Computed values

When the reaction TiF3* → TiF2* + F* on Si-terminated C54-TiSi2(111) precovered with 8.8 Si per nm² (1.36 nm² cell) is calculated with harmonic transition-state theory on rev-vdW-DF2 (remark: this method missed its lab check on clean surfaces' barriers), the log10 of the forward rate constant in s⁻¹ (200 °C) is 6.1, the log10 of the forward rate constant in s⁻¹ (300 °C) is 7.1, the log10 of the forward rate constant in s⁻¹ (400 °C) is 7.8 and the log10 of the backward rate constant in s⁻¹ (300 °C, per site at unit coverages) is 6.5.

We ran harmonic transition-state theory on rev-vdW-DF2 on *CCN → *C2 + *N on t-MoSi₂(112) (tetragonal phase, Si-terminated) (remark: this method missed its lab check on barriers; a much lower path may exist) and found that its log10 of the forward rate constant in s⁻¹ (200 °C) is -5.1, its log10 of the forward rate constant in s⁻¹ (300 °C) is -2.0 and its log10 of the forward rate constant in s⁻¹ (400 °C) is 0.2.

When the reaction cyclo[C(CH2CH3)CH(O)CHCHCHCH]* + O* → cyclo[C(CH2CH2)CH(O)CHCHCHCH]* + OH* on Ru(10-15) is calculated with harmonic transition-state theory on optB88-vdW//rev-vdW-DF2 (remark: the same calculation in rev-vdW-DF2 missed its lab check on barriers), the log10 of the forward rate constant in s⁻¹ (200 °C, per site at unit coverages) is -4.5, the log10 of the forward rate constant in s⁻¹ (300 °C, per site at unit coverages) is -1.5, the log10 of the forward rate constant in s⁻¹ (400 °C, per site at unit coverages) is 0.6 and the log10 of the backward rate constant in s⁻¹ (300 °C, per site at unit coverages) is -1.2.

When the reaction Rh(acac)(CO)2* → Rh(CH3C(O)CHC(CH2)O)(CO)2* + H* on Rh(111) precovered with 3.8 NH per nm² (1.57 nm² cell, acac: acetylacetonate) is calculated with harmonic transition-state theory on rev-vdW-DF2 (remark: this method missed its lab check on clean surfaces' barriers; may be too fast, as any rise to the separated fragments isn't counted), the log10 of the forward rate constant in s⁻¹ (200 °C) is 9.8, the log10 of the forward rate constant in s⁻¹ (300 °C) is 10.2, the log10 of the forward rate constant in s⁻¹ (400 °C) is 10.6 and the log10 of the reaction probability per collision from the gas (300 °C, if the layer doesn't block it) is 0.0.

We ran harmonic transition-state theory on r²SCAN+rVV10//rev-vdW-DF2 on the reaction Mo(C6H6)2* → Mo(cyclo[CCHCHCHCHCH])(C6H6)* + H* on Mo(110) precovered with 1.7 C6H6 per nm² (supercell area of 1.75 nm²) (remark: the same calculation in rev-vdW-DF2 missed its lab check on clean surfaces' barriers; may be too fast, as any rise to the separated fragments isn't counted) and found that its log10 of the forward rate constant in s⁻¹ (200 °C) is 6.5, its log10 of the forward rate constant in s⁻¹ (300 °C) is 7.7 and its log10 of the forward rate constant in s⁻¹ (400 °C) is 8.5.

We ran harmonic transition-state theory on rev-vdW-DF2 on the reaction CH* → C* + H* on Al/Sc-terminated Al3Sc(111) precovered with 14.6 N per nm² (supercell area of 1.16 nm²) (remark: this method missed its lab check on clean surfaces' barriers; the surface itself rearranges; the layer rearranges into a lower form than its reference; the layer has a lower arrangement that the search missed; the barrier may be too high, as the path starts above the reactants' lowest state; counts from the reactant's rearranged layer; may include a further rebuilding of the surface) and found that its log10 of the forward rate constant in s⁻¹ (200 °C) is -5.1, its log10 of the forward rate constant in s⁻¹ (300 °C) is -1.9 and its log10 of the forward rate constant in s⁻¹ (400 °C) is 0.4.

When the reaction TiCl* → Ti* + Cl* on Al-terminated γ-TiAl(110) is calculated with harmonic transition-state theory on r²SCAN+rVV10//rev-vdW-DF2 (remark: the same calculation in rev-vdW-DF2 missed its lab check on barriers; the energy of spin polarization is rev-vdW-DF2's; the slab's lower magnetic state isn't used), the log10 of the forward rate constant in s⁻¹ (200 °C) is 0.6, the log10 of the forward rate constant in s⁻¹ (300 °C) is 2.6, the log10 of the forward rate constant in s⁻¹ (400 °C) is 4.0 and the log10 of the backward rate constant in s⁻¹ (300 °C, per site at unit coverages) is 11.8.

We ran harmonic transition-state theory on optB88-vdW//rev-vdW-DF2 on TiI3* → TiI2* + I* on the Al-terminated Al3Ti(110) surface (remark: the same calculation in rev-vdW-DF2 missed its lab check on barriers) and found that its log10 of the forward rate constant in s⁻¹ (200 °C) is 9.2, its log10 of the forward rate constant in s⁻¹ (300 °C) is 9.7, its log10 of the forward rate constant in s⁻¹ (400 °C) is 10.1 and its log10 of the backward rate constant in s⁻¹ (300 °C, per site at unit coverages) is 10.9.

When the reaction CH3NH* → CH3* + NH* on Hf/N-terminated HfN(100) is calculated with harmonic transition-state theory on optB88-vdW//rev-vdW-DF2 (remark: the same calculation in rev-vdW-DF2 missed its lab check on barriers; the program warned about an electronic state), the log10 of the forward rate constant in s⁻¹ (200 °C) is -6.9, the log10 of the forward rate constant in s⁻¹ (300 °C) is -3.3, the log10 of the forward rate constant in s⁻¹ (400 °C) is -0.7 and the log10 of the backward rate constant in s⁻¹ (300 °C, per site at unit coverages) is -7.9.

We ran harmonic transition-state theory on r²SCAN+rVV10//rev-vdW-DF2 on the elementary step *C₂H₄ → 2 *CH₂ on the Ru/Si-terminated (110) facet of CsCl-structured RuSi (remark: the same calculation in rev-vdW-DF2 missed its lab check on barriers) and found that its log10 of the forward rate constant in s⁻¹ (200 °C) is -9.2, its log10 of the forward rate constant in s⁻¹ (300 °C) is -5.4, its log10 of the forward rate constant in s⁻¹ (400 °C) is -2.7, its log10 of the backward rate constant in s⁻¹ (300 °C, per site at unit coverages) is 3.1 and its log10 of the reaction probability per collision from the gas (300 °C) is -12.8.

When the reaction Cu(dmap)2* + H* → Cu(dmap)* + Hdmap* on Al-terminated θ-CuAl2(001) (Hdmap: 1-dimethylamino-2-propanol, dmap: 1-dimethylamino-2-propoxide) is calculated with harmonic transition-state theory on r²SCAN+rVV10//rev-vdW-DF2 (remark: the same calculation in rev-vdW-DF2 missed its lab check on barriers; an earlier saddle may be higher), the log10 of the forward rate constant in s⁻¹ (200 °C, per site at unit coverages) is 1.0, the log10 of the forward rate constant in s⁻¹ (300 °C, per site at unit coverages) is 3.1, the log10 of the forward rate constant in s⁻¹ (400 °C, per site at unit coverages) is 4.5 and the log10 of the backward rate constant in s⁻¹ (300 °C, per site at unit coverages) is 2.9.

When CH₃OH* → CH₂OH* + H* on Al/Ir-terminated IrAl(110) is calculated with harmonic transition-state theory on RPBE//rev-vdW-DF2, the log10 of the forward rate constant in s⁻¹ (200 °C) is 2.4, the log10 of the forward rate constant in s⁻¹ (300 °C) is 4.0, the log10 of the forward rate constant in s⁻¹ (400 °C) is 5.2, the log10 of the backward rate constant in s⁻¹ (300 °C, per site at unit coverages) is 2.9 and the log10 of the reaction probability per collision from the gas (300 °C) is -10.4.

We ran harmonic transition-state theory on r²SCAN+rVV10//rev-vdW-DF2 on the reaction CH3I* → CH3* + I* on Ni(111) (remark: the same calculation in rev-vdW-DF2 missed its lab check on barriers) and found that its log10 of the forward rate constant in s⁻¹ (200 °C) is 9.9, its log10 of the forward rate constant in s⁻¹ (300 °C) is 10.5, its log10 of the forward rate constant in s⁻¹ (400 °C) is 10.9, its log10 of the backward rate constant in s⁻¹ (300 °C, per site at unit coverages) is -4.8 and its log10 of the reaction probability per collision from the gas (300 °C) is 0.0.

We ran harmonic transition-state theory on RPBE//rev-vdW-DF2 on the H-transfer step from adsorbed CH₂CHCHCHCHCHCC to the Cu(111) surface, CH₂CHCHCHCHCHCC* → CHCHCHCHCHCHCC* + H* and found that its log10 of the forward rate constant in s⁻¹ (200 °C) is -4.9, its log10 of the forward rate constant in s⁻¹ (300 °C) is -1.8, its log10 of the forward rate constant in s⁻¹ (400 °C) is 0.3 and its log10 of the backward rate constant in s⁻¹ (300 °C, per site at unit coverages) is 7.2.

We ran harmonic transition-state theory on rev-vdW-DF2 on O₃* dissociation to O₂* and O* on Ir(111) with 1.2 preadsorbed methylcyclopentadienyl groups per nm² (supercell area of 1.61 nm²) (remark: this method missed its lab check on clean surfaces' barriers; an adsorbed state may be short-lived; it may split as it lands; no saddle, as the path falls straight to the products) and found that its log10 of the forward rate constant in s⁻¹ (200 °C) is 12.5, its log10 of the forward rate constant in s⁻¹ (300 °C) is 12.5 and its log10 of the forward rate constant in s⁻¹ (400 °C) is 12.4.

We ran harmonic transition-state theory on rev-vdW-DF2 on CH₃CCH₂_ads → CH₂CCH₂_ads + H_ads on silicon-terminated NiSi₂(111) (remark: this method missed its lab check on barriers) and found that its log10 of the forward rate constant in s⁻¹ (200 °C) is 2.9, its log10 of the forward rate constant in s⁻¹ (300 °C) is 4.4, its log10 of the forward rate constant in s⁻¹ (400 °C) is 5.5 and its log10 of the backward rate constant in s⁻¹ (300 °C, per site at unit coverages) is 5.1.

We ran harmonic transition-state theory on RPBE//rev-vdW-DF2 on the reaction CHNH2* → NH2* + CH* on Al-terminated RuAl(100) and found that its log10 of the forward rate constant in s⁻¹ (200 °C) is 7.7, its log10 of the forward rate constant in s⁻¹ (300 °C) is 8.8, its log10 of the forward rate constant in s⁻¹ (400 °C) is 9.5 and its log10 of the backward rate constant in s⁻¹ (300 °C, per site at unit coverages) is -0.4.

When the reaction Mo(N(CH3)2)3(NH2)* → Mo(HN(CH3)2)(N(CH3)2)2(NH)* on Mo/N-terminated β-Mo2N(001) is calculated with harmonic transition-state theory on RPBE//rev-vdW-DF2, the log10 of the forward rate constant in s⁻¹ (200 °C) is -0.6, the log10 of the forward rate constant in s⁻¹ (300 °C) is 1.7, the log10 of the forward rate constant in s⁻¹ (400 °C) is 3.4 and the log10 of the backward rate constant in s⁻¹ (300 °C) is 2.2.

We ran harmonic transition-state theory on rev-vdW-DF2 on CH₃CHNHCH₃* → CH₃CNHCH₃* + H* on Ni/Si-terminated NiSi(111) (remark: this method missed its lab check on barriers; the barrier may be too low, as DFT didn't follow the whole path) and found that its log10 of the forward rate constant in s⁻¹ (200 °C) is 3.2, its log10 of the forward rate constant in s⁻¹ (300 °C) is 5.2, its log10 of the forward rate constant in s⁻¹ (400 °C) is 6.5 and its log10 of the backward rate constant in s⁻¹ (300 °C, per site at unit coverages) is 3.4.

When the splitting of Al(C₂H₅)₂I* into Al(C₂H₅)I* and C₂H₅* on the Al₃Ta(110) surface with aluminum as the outermost layer is calculated with harmonic transition-state theory on rev-vdW-DF2 (remark: this method missed its lab check on barriers; no saddle was found on the path), the log10 of the forward rate constant in s⁻¹ (200 °C) is 11.8, the log10 of the forward rate constant in s⁻¹ (300 °C) is 12.2, the log10 of the forward rate constant in s⁻¹ (400 °C) is 12.6, the log10 of the backward rate constant in s⁻¹ (300 °C, per site at unit coverages) is 13.1 and the log10 of the reaction probability per collision from the gas (300 °C) is 0.0.

When the reaction Rh(C2H4)2(Cp)* → Rh(C2H4)2* + (Cp)* on Al/Rh-terminated RhAl(110) is calculated with harmonic transition-state theory on rev-vdW-DF2 (remark: this method missed its lab check on barriers; the saddle is mainly another motion than the bond's breaking), the log10 of the forward rate constant in s⁻¹ (200 °C) is 1.9, the log10 of the forward rate constant in s⁻¹ (300 °C) is 3.7, the log10 of the forward rate constant in s⁻¹ (400 °C) is 5.0, the log10 of the backward rate constant in s⁻¹ (300 °C, per site at unit coverages) is -10.2 and the log10 of the reaction probability per collision from the gas (300 °C) is -7.1.

We ran harmonic transition-state theory on r²SCAN+rVV10//rev-vdW-DF2 on the reaction W((CH3)3CN)2* → W((CH3)3CN)* + (CH3)3CN* on Si-terminated tetragonal WSi2(112) (remark: the same calculation in rev-vdW-DF2 missed its lab check on barriers; a much lower path may exist) and found that its log10 of the forward rate constant in s⁻¹ (200 °C) is -6.5, its log10 of the forward rate constant in s⁻¹ (300 °C) is -3.0, its log10 of the forward rate constant in s⁻¹ (400 °C) is -0.6 and its log10 of the backward rate constant in s⁻¹ (300 °C, per site at unit coverages) is -3.0.

When the CHCHC* → CHC* + CH* reaction on nickel-terminated δ-Ni₂Si(100) (axes b < a < c) is calculated with harmonic transition-state theory on RPBE//rev-vdW-DF2, the log10 of the forward rate constant in s⁻¹ (200 °C) is -6.7, the log10 of the forward rate constant in s⁻¹ (300 °C) is -3.0, the log10 of the forward rate constant in s⁻¹ (400 °C) is -0.5 and the log10 of the backward rate constant in s⁻¹ (300 °C, per site at unit coverages) is 5.1.

When CH₃NH* dissociation to CH₂NH* + H* on Si-terminated IrSi(011) (cell axes ordered b < a < c) is calculated with harmonic transition-state theory on r²SCAN+rVV10//rev-vdW-DF2 (remark: the same calculation in rev-vdW-DF2 missed its lab check on barriers), the log10 of the forward rate constant in s⁻¹ (200 °C) is 4.5, the log10 of the forward rate constant in s⁻¹ (300 °C) is 5.7, the log10 of the forward rate constant in s⁻¹ (400 °C) is 6.7 and the log10 of the backward rate constant in s⁻¹ (300 °C, per site at unit coverages) is 9.1.